Computed values

| Compound | Space group | System | Functional | Remark | Result |
|---|---|---|---|---|---|
| gas-phase reaction Al(CH2SiMe3)Cl2 → AlCl2 + CH2SiMe3 | - | - | r2SCAN-D4//PBE0-D3(BJ) | not checked against measurements | bond dissociation enthalpy at 298 K 332.0 kJ/mol |
| amorphous InGaZnO4 cooled from the melt at 270 K/ps | - | Zn atom (bonded to 4 O; 3.71 Å from the defect) at an O vacancy (charge 0; the missing O was bonded to 1 In and 2 Ga; nearest metals Ga at 1.7 Å, In at 2.0 Å, Ga at 2.1 Å, Ga at 3.0 Å and Zn at 3.3 Å) | r2SCAN | such values missed their lab check; a learned potential made the glass | quadrupole coupling C_Q of ⁶⁷Zn -17.9 MHz; field-gradient asymmetry η 0.53 |
| bare Ru(0001) slab | - | reaction C2H5S* → C2H5* + S* at a full inhibitor layer of ethanethiol (bound by EtSH → C2H5S* + ½ H2; 6.3 per nm²), 1.57 nm² supercell | optB88-vdW//r2SCAN+rVV10 | r2SCAN+rVV10 missed its lab check on layers' densities and losses; its electronic state is in doubt | activation barrier 0.84 eV |
| wz-AlN:Ca,Ti with 16.7% Ca and 16.7% Ti as percentages of all cation sites | - | (0001) film, ε_xx = ε_yy = +2%, single SQS cell (Al32Ca8Ti8N48) | r2SCAN | the same calculation in r2SCAN+rVV10 missed its lab check | electromechanical coupling kt² 12.2 % |
| 2×1-reconstructed Si0.5Ge0.5(100) surface, one H per dimer atom | - | etch step (*Si)2(*SiH)GeH + Cl2(g) → (*Si)(*SiH)GeHCl + *SiCl (Cl2 breaking the Ge-Si back bond), initial Ge site coordination: 1 H at 1.54 Å + 3 Si at 2.40/2.41/2.44 Å, A_cell = 1.22 nm² | RPBE//r2SCAN+rVV10 | not checked against measurements; one random arrangement of the alloy | adsorption energy before reaction (negative if bound) 0.07 eV; reaction energy (from the separated reactants to the product, at the best site found) -1.11 eV |
| surface reaction RhCl(CO)2(ads) + H(ads) → Rh(CO)2(ads) + HCl(ads) on Rh(211) | - | - | r2SCAN+rVV10//rev-vdW-DF2 | the same calculation in rev-vdW-DF2 missed its lab check; probably too high; no saddle, and the path may rise further; the slab's lower magnetic state isn't used; a reactant or product has no intact minimum | energy of the proposed path's top above the separately adsorbed reactants 2.14 eV |
| Al5W | #182 | substitutional Al on the W sublattice paired with a single W vacancy | PBEsol | the same calculation in r2SCAN missed its lab check on diffusion in compounds; its lowest form is Al vacancy plus 2 × Al on W's site | effective formation energy (stoichiometric crystal at 300 °C) 3.28 eV |
| gas-phase ligand exchange Ti(N(CH3)2)4 + Al(CH3)3 → Ti(N(CH3)2)3(CH3) + Al(N(CH3)2)(CH3)2 | - | - | ωB97M-V//ωB97X-D3(BJ) | not checked against measurements | reaction enthalpy at 298 K 2.3 kJ/mol; Gibbs energy of reaction at 100 °C and 1 bar 3.6 kJ/mol; Gibbs energy of reaction at 200 °C and 1 bar 2.7 kJ/mol; Gibbs energy of reaction at 300 °C and 1 bar 1.7 kJ/mol; Gibbs energy of reaction at 400 °C and 1 bar 0.5 kJ/mol |
| shorted metal-ferroelectric-metal structure of Pca2_1 Hf0.5Zr0.5O2(001) with Ti-terminated TiN(111) as top and bottom electrodes | - | 8 cation planes thick, ordered alloy, rock-salt TiN strained to fit the film, abrupt single-domain model, polarization counted from cubic fluorite, with 1/2 F added for each outermost cation at its top interface, polarized toward the top interface, planes counted from the interface that the polarization points away from | r2SCAN+rVV10 | not checked against measurements | mean cation Bader charge in cation plane 7 2.62 e; mean cation Bader charge in cation plane 8 2.06 e |
| the bcc Mo(110) / Pd3Si-terminated Fe2P-type Pd2Si(0001) junction | - | listed from the bottom up, matched at 21:4 surface cells, strained by up to 1.6%, each crystal's close-packed rows turned from the last one's by 14° | LAK + Landauer transport | the same calculation in r2SCAN missed its lab check on sharp joins of pure metals; an idealized interface; may not be converged | specific resistance 2.37 fΩ m²; mean electron reflection probability (incident from the lower Mo) 76.7 %; mean electron reflection probability (incident from the upper Pd2Si) 47.2 %; Landauer conductance per area 0.2619 ×10¹⁵ S/m² |
| gas-phase dissociative ionization e⁻ + RhCp(CO)(NCMe) → RhCp(NCMe)⁺ + CO + 2 e⁻ | - | NCMe: acetonitrile | B2GP-PLYP-D3(BJ)//ωB97X-D3(BJ) | not checked against measurements | thermochemical threshold energy at 0 K 8.04 eV |
| Y2Ni3Si5 | Ibam | r2SCAN structure, axes c < a < b | LAK + Boltzmann transport with a constant mean free path | the same calculation in r2SCAN missed its lab check | ordinary weak-field Hall coefficient at 295 K (negative if electron-like) (field along a) 5.75 ×10⁻¹⁰ m³/C; ordinary weak-field Hall coefficient at 295 K (negative if electron-like) (field along b) 9.52 ×10⁻¹⁰ m³/C; ordinary weak-field Hall coefficient at 295 K (negative if electron-like) (field along c) 11.5 ×10⁻¹⁰ m³/C; ordinary weak-field Hall coefficient at 295 K (negative if electron-like) (averaged over directions) 8.92 ×10⁻¹⁰ m³/C |
| isolated neutral Be–Pb atom pair | - | putative electronic ground state | scalar-relativistic r2SCAN | - | highest occupied orbital energy (0.45 Å apart) -6.50 eV; highest occupied orbital energy (0.5 Å apart) -6.53 eV; highest occupied orbital energy (0.6 Å apart) -5.63 eV; highest occupied orbital energy (0.7 Å apart) -5.48 eV; highest occupied orbital energy (0.8 Å apart) -5.50 eV; highest occupied orbital energy (0.9 Å apart) -5.31 eV |
| the gas-phase dissociative ionization e⁻ + InCl3(NCMe) → InCl2(NCMe)⁺ + Cl + 2 e⁻ | - | NCMe: acetonitrile | B2GP-PLYP-D3(BJ)//ωB97X-D3(BJ) | not checked against measurements | thermochemical threshold energy at 0 K 10.60 eV |
| reaction CH3C(O)OOH + Ge(SiH3)3(SiH2OH) → CH3COOH + Ge(SiH3)3(OSiH2OH) in aqueous solution | - | un-ionized molecules at 1 M in pure water, without explicit solvation | r2SCAN-D4/SMD//B3LYP-D4 | checked against only a few measurements | Gibbs energy of reaction at 25 °C -416.7 kJ/mol |
| gas-phase dissociative electron attachment e⁻ + AlH2(NHMe) → AlH(NHMe)⁻ + H | - | - | PBE0-D3(BJ)//ωB97X-D3(BJ) | not checked against measurements | thermochemical threshold energy at 0 K 2.50 eV |
| bare TiN(100) surface | - | reaction [CHO2]* + Ru(tmm)(CO)3 → [CHO2]Ru(tmm)(CO)2* + CO (Ru(tmm)(CO)3 = tricarbonyl(trimethylenemethane)ruthenium) at a full inhibitor layer of HCOOH (bound by HCOOH → CHO2* + ½ H2; 5.6 per nm²), 1.78 nm² supercell | r2SCAN+rVV10 | not checked against measurements | reaction energy (from the separated reactants to the adsorbed products) 1.40 eV; reaction energy (from the separated reactants to the separated products) 1.41 eV |
| layered hexagonal (held flat) GaN with La on 16.7% of the cation sites | - | clamped to the wurtzite phase's (0001) plane at +1% biaxial strain, one quasi-random Ga40La8N48 cell | r2SCAN+rVV10 | - | effective coordination number of Ga 3.3; mean bond length of Ga 1.907 Å; effective coordination number of La 4.1; mean bond length of La 2.354 Å; effective coordination number of N 2.9; mean bond length of N 1.910 Å |
| gas-phase dissociation RhCp(CO)(PH3) → RhCp(PH3) + CO | - | - | PBE0-D3(BJ)//ωB97X-D3(BJ) | not checked against measurements; a ground state's spin is unsure | bond dissociation energy at 0 K 2.49 eV |
| gaseous C2F5I⁻ | - | doublet, anion of: pentafluoroiodoethane | ωB97X-D3(BJ) | - | highest Hirshfeld spin population on one F atom 0.05; lowest Hirshfeld spin population on one C atom 0.04; highest Hirshfeld spin population on one C atom 0.47; Hirshfeld spin population on the I atom 0.36 |
| amorphous SiO2 with 4.1 OH per nm² | - | Si atom (in C4H10O2Si; bonded to 2 O, and to 2 O of the surface) of the adsorbed product of the step O-H* + O-Si(OEt)3* → (O)2Si(OEt)2* + EtOH (earlier: Si(OEt)4 binds at O-H and loses OEt as EtOH), coverage 0.69 per nm² | HSE06 ΔSCF on r2SCAN+rVV10 geometries | its lab check passed, but had no case like this; one small patch, and a learned potential made the glass; the surface is metastable, as it has a lower form; the product may have lower forms | core-level Si 2p3/2 binding energy (from the vacuum level of the adsorbate-free surface, calibrated to one measured line) 108.65 eV; core-level Si 2p3/2 binding-energy shift (relative to the substrate's own line) -0.26 eV |
| isolated GaN(0001) slab of 6 cation planes built from the P6_3mc wurtzite phase | - | (2×2) cell, F⁻(ads) on the + face, H⁺(ads) on the − face, 3 of each per 35 Å² | LDA on r2SCAN+rVV10 geometries | not checked against measurements | surface energy (mean of both faces, relative to the crystal and free HF at 0 K) 0.13 J/m²; energy relative to the bulk wurtzite (P63mc) phase and free HF at 0 K 23.0 meV per cation; energy change from the bare film (per pair of charges put on the faces, taking up HF, negative if favorable) -4.527 eV |
| 2×1-reconstructed (100) face of germanium with one hydrogen atom chemisorbed on every dimer atom | - | band of the skeletal bend at N bonded to two C and Hf (mixed with the torsion of CH3 bonded to C; skeletal bend at Hf bonded to Ge and three N; the 3rd highest in wavenumber of 3 such; one mode per cell) at the reacting site after the step Ge-H* + Hf(NEtMe)4 → Ge-Hf(NEtMe)3* + HNEtMe, cell area 1.3 nm² | PBEsol | the product may have lower forms | harmonic wavenumber 298 cm-1 |
| porous low-k organosilicate glass (SiCOH) with two methyl groups per three Si atoms (simulated as Si27C18O45H54) | - | one Ar atom | transition-state theory on r2SCAN+rVV10 | not checked against measurements; the glass is a bond-switching model; may be far too high, as there is hardly a barrier; uncertain by an order of magnitude or more; a real film may be far more permeable; in some cells the top is approximate, as no saddle converged | log10 of the permeability in mol/(m s Pa) (dilute gas, 25 °C, median over 5 cells) -11.3; log10 of the permeability in mol/(m s Pa) (dilute gas, 200 °C, median over 5 cells) -11.7; log10 of the permeability in mol/(m s Pa) (dilute gas, 400 °C, median over 5 cells) -12.0 |
| diamond cubic Si | - | O-Zn pair (O_i–Zn_Si), lowest formation energy configuration for each q | DD-r2SCAN | the pair may not be bound | transition level above valence band (-1/-2) 0.94 eV; pressure coefficient of the transition level's height above the valence band (-1/-2) -3 meV/GPa; pressure coefficient of the transition level's depth below the conduction band (-1/-2) -14 meV/GPa |
| decomposition of surface-bound CH3CH2I to surface-bound CH2CH2I and hydrogen adatom on W(110) | - | - | harmonic transition-state theory on rev-vdW-DF2 | this method missed its lab check on barriers; further bonds break past the saddle | log10 of the forward rate constant in s⁻¹ (200 °C) 12.1; log10 of the forward rate constant in s⁻¹ (300 °C) 12.1; log10 of the forward rate constant in s⁻¹ (400 °C) 12.1; log10 of the backward rate constant in s⁻¹ (300 °C, per site at unit coverages) 7.1; log10 of the reaction probability per collision from the gas (300 °C) 0.0 |
| (110)-twinned MnP-type NiSi with Si replaced by S at the twin boundary | - | with 1.47 solute atoms per square nanometre | RPBE | not checked against measurements | segregation energy from the same sort of site in bulk NiSi (negative if bound) (most stable site) -0.25 eV |
| NiAl | #221 | vacancy on the Al sublattice (VAl) | r2SCAN + dilute-defect thermodynamics | not checked against measurements | effective formation energy at low temperature (stoichiometric crystal) 1.81 eV |
| HfAl2O5 with an amorphous structure | - | reaction Al-O + H2O → Al-OH + H-O of one molecule with one Al-O bond, attack at Al with 4 O nearest neighbors, breaking a typical 1.77 Å bond to O, which has 2 Al and 1 Hf neighbors and bond angles of 113° and 142° with that bond | transition-state theory on r2SCAN+rVV10 | not checked against measurements; a learned potential made the glass; other bonds change too; includes the molecule's move from another atom, where it may react more easily; rough, as the saddle's unstable mode wasn't resolved; the attacked bond doesn't fully break; a higher saddle may lie on the way; no tunnelling or back reaction | log10 of the prefactor in s⁻¹ (including the zero-point term, 25 °C) 14.3; log10 of the prefactor in s⁻¹ (including the zero-point term, 400 °C) 13.4; log10 of the prefactor in s⁻¹ (including the zero-point term, 900 °C) 13.2 |
| H2PO4⁻ binding to [Co(H2O)6]³⁺ in water (giving [Co(H2PO4)(H2O)5]²⁺ + H2O) | - | ligand, in any protonation state: phosphate | DLPNO-CCSD(T)/CBS//B3LYP-D4 plus ωB97M-V/SMD solvation with no outer waters | the same calculation in ωB97M-V/SMD missed its lab check; the method's mean absolute error on like measurements is 9.5 log units | log10 of the binding constant at 25 °C 12.8 |
| reaction Ru(CH3C(O)CC(CH3)O)(acac)* → Ru(acac)* + CH3C(O)CC(CH3)O* on Al-terminated RuAl(100) | - | acac: acetylacetonate | optB88-vdW//rev-vdW-DF2 | this method puts whole depositions too far uphill | reaction energy (each species adsorbed separately) 0.43 eV |
| hydrolytic Si–N bond scission by H3O⁺ in aqueous acid for silicon oxynitride modeled as the Si(NHSiH3)(OSiH3)(OH)-NHSiH3 cluster | - | +3 explicit H2O, 1 M etchant, associative route, 2nd alternative to the lowest route found | ωB97M-V/C-PCM//B3LYP-D4 | this method missed its lab check; ωB97M-V's Si-N barriers are far below those from measured etch rates | Gibbs energy barrier at 25 °C (largest rise from the reactants or any minimum reached first) 53.6 kJ/mol |